Calculated properties

crystal & space group & system & theory & remark & isotropic ¹¹B hyperfine coupling a [MHz] & axial ¹¹B hyperfine coupling b (A∥ = a + 2b) [MHz] \\
\hline
cubic boron nitride & F-43m & N-on-B antisite (NB), charge -1, spin 1/2, about Cs symmetry, nucleus: B with 4 N at 1.55 to 1.61 Å, 3.11 Å from the atom with the most spin, mean of 2 alike & HSE & in a test radical the isotropic part was over 25% off the all-electron value & 4.02 & 1.35 \\